Computed values

With r2SCAN+rVV10, we obtain for a wurtzite AlN(0001) film sandwiched between Ti-terminated TiN(111) electrodes under short-circuit conditions (8 cation planes thick, rock-salt TiN strained to fit the film, abrupt single-domain model, with 2/3 N added for each outermost cation at its top interface, polarized toward the top interface, at the interface that the polarization points away from) (remark: not checked against measurements) an areal density of contacts between nitrogen in the film and titanium in the electrode of 12.0 per nm², a shortest N(film)–Ti(electrode) distance of 2.03 Å, a mean contact distance between the film's nitrogen and the electrode's titanium atoms of 2.03 Å, an areal density of contacts between aluminum in the film and titanium in the electrode of 36.0 per nm², a shortest Al(film)–Ti(electrode) distance of 3.16 Å and a mean contact distance between the film's aluminum and the electrode's titanium atoms of 3.17 Å.